DFT results

hexagonal AlN (10-11) surface (#186), wurtzite, 18.9 Å thick slab relaxed in a 1×1 surface cell, cleaved between planes 0.39 Å apart, Al-terminated on both sides, on one face, the Al atom 2.08 Å beneath the outermost atom / DFT (r2SCAN) (remark: may depend on the slab's thickness) / outward displacement from the bulk site 0.00 Å / lateral displacement from the bulk site 0.02 Å / Bader charge 2.41 e / shortest Al-N distance 1.877 Å / atomic magnetic moment 0.00 μB
Ni diffusion along the coincidence interface of Rh(111) with Ti-terminated TiN(111), matched at 16:13 surface cells, rotated by 13.9°, TiN strained by -0.4% and -0.4% / DFT (r2SCAN) (remark: this method missed its lab check; an idealized interface; metastable, as the host can rebuild around the defect) / migration barrier of the pair of substitutional Ni and a vacancy on Rh sites (along [-101]) 1.75 eV / migration barrier of the pair of substitutional Ni and a vacancy on Rh sites (along [1-21]) 1.75 eV
P substituting for Cu at the coincidence interface of Al-terminated θ-CuAl2(001) with Ti(0001), 1 solute per 1.08 nm², 3:15 surface unit cell match, twist angle 15°, Ti strain 0.1% and -3.6% / RPBE (remark: the same calculation in r2SCAN missed its lab check; an idealized interface, with no sites tried inside the Ti; the partner has distorted; the interface was relaxed in a higher electronic state; the conductor would break within itself first; the fracture surfaces are metastable) / Rice-Wang change in the work of separation per solute atom (negative if embrittling) (solute on the CuAl2 fracture surface) 0.61 eV
cubic Y2O3, defect pair of N incorporated on the O sublattice and N incorporated on the O sublattice (N(O)–N(O)), charge +2, spin 1, about C2 symmetry, nucleus: O with 4 Y at 2.28 to 2.32 Å, 2.92 Å from the atom with the most spin, mean of 2 alike / hybrid DFT (HSE06) / isotropic ¹⁷O hyperfine coupling a -2.16 MHz / axial ¹⁷O hyperfine coupling b (A∥ = a + 2b) -1.39 MHz / quadrupole coupling eQVzz/h of ¹⁷O -0.88 MHz / field-gradient asymmetry η 0.68 / net spin on the atom (in its Voronoi cell) 0.015 electrons / net s spin on the atom (in its PAW sphere) 0.001 electrons
amine-functionalized monoclinic HfO2(001) bearing 3.8 bridging NH2 and 3.8 bridging OH groups per square nanometer, F atom (bonded to Si; one of 2 alike) of intact adsorbed SiF4, adsorbate coverage of 0.95 per nm² / r²SCAN ΔSCF on r²SCAN+rVV10 geometries (remark: not checked against measurements; the surface is metastable, as it has a lower form) / core-level F 1s binding-energy shift (relative to F bonded to Si in gaseous SiF4) -4.61 eV / initial-state part of the F 1s shift (relative to F bonded to Si in gaseous SiF4) -2.81 eV / final-state (screening) part of the F 1s shift (relative to F bonded to Si in gaseous SiF4) -1.80 eV
reaction MoO2(acac)2(g) + 7 CH3OH(g) → Mo(s) + 13/2 CO2(g) + 21/2 CH4(g), acac: acetylacetonate / RPBE//rev-vdW-DF2 (remark: this method missed its lab check, putting depositions too far uphill) / electronic reaction energy -8.15 eV / reaction free energy with each gas at 1 bar (200 °C) -14.17 eV / reaction free energy with each gas at 1 bar (300 °C) -15.26 eV / reaction free energy with each gas at 1 bar (400 °C) -16.34 eV
gas-phase protolysis Pt(CH3)2(NH2)Cp + NH3 → Pt(CH3)(NH2)2Cp + CH4 / transition-state theory with Eckart tunneling on r²SCAN-D4//ωB97X-D3(BJ) (remark: the same calculation in ωB97M-V missed its lab check on rates) / log10 of the rate constant in cm³ molecule⁻¹ s⁻¹ (100 °C, high-pressure limit) -34.2 / log10 of the rate constant in cm³ molecule⁻¹ s⁻¹ (200 °C, high-pressure limit) -30.0 / log10 of the rate constant in cm³ molecule⁻¹ s⁻¹ (300 °C, high-pressure limit) -27.2 / log10 of the rate constant in cm³ molecule⁻¹ s⁻¹ (400 °C, high-pressure limit) -25.2
Zn substituting for one Al atom in the top layer of Al/Ru-terminated RuAl(110) / rev-vdW-DF2 / height of Zn above the clean surface's top atoms 0.14 Å / displacement of Zn from the lattice site 0.14 Å / distance from Zn to the nearest Ru 2.61 Å / distance from Zn to the nearest Al 2.98 Å / Bader charge of Zn 0.17 e / largest displacement of a host atom 0.03 Å
the second transition state in the aqueous cleavage of the Zr-O bond of Zr(OH)3-OZr(OH)3 (a cluster model of ZrO2) by F⁻, no further explicit waters, etchant at 1 mol/L, a path on which the metal first binds the new group; at this point: Zr-O breaks / ωB97M-V/SMD//B3LYP-D4 / Zr-O Wiberg bond order (bond to the leaving group) 0.08 / intrinsic atomic orbital charge on the central Zr 1.85 e / intrinsic atomic orbital charge on the leaving O -0.92 e
Cu (Fm-3m), cleavage through a sheet of Y on Cu sites in the (100) plane, 3.92 Y per nm² or 1 per 4 primitive cells of the plane, neutral cell, cut between atomic planes 1.79 Å apart / DFT (r2SCAN) (remark: this method missed its lab check) / change in the relaxed work of separation per Y atom (its segregation energy from the crystal to the new surface, negative if it embrittles) -2.05 eV / relative change in the relaxed work of separation (from the pure crystal's) -36.9 %
bare Rh(111), Hf atom (bonded to 3 N, H and C, and to 3 Rh of the surface) of intact adsorbed HfCp(NMe2)3, coverage 1.01 per nm² / r²SCAN ΔSCF on r²SCAN+rVV10 geometries (remark: not checked against measurements; partly dissociated, with a bond stretched by over 18%; less sure for a transition metal in a compound) / core-level Hf 4f7/2 binding-energy shift (relative to Hf bonded to 3 N and 5 C in gaseous HfCp(NMe2)3, after adding the adsorbate-free surface's work function) 0.04 eV / initial-state part of the Hf 4f7/2 shift (relative to Hf bonded to 3 N and 5 C in gaseous HfCp(NMe2)3, after adding the adsorbate-free surface's work function) 2.22 eV / final-state (screening) part of the Hf 4f7/2 shift (relative to Hf bonded to 3 N and 5 C in gaseous HfCp(NMe2)3, after adding the adsorbate-free surface's work function) -2.18 eV
reaction Ru(CH2CHCHCH2)(PhEt)* → Ru(CH2CHCHCH2)* + PhEt* on Ru(10-15) precovered with 11.8 H per nm², 1.69 nm² cell, PhEt: ethylbenzene / optB88-vdW//rev-vdW-DF2 (remark: the same calculation in rev-vdW-DF2 missed its lab check on clean surfaces' barriers; an adsorbate's ring lies on the surface, and has nearly left its metal) / activation barrier from the adsorbed reactant 0.15 eV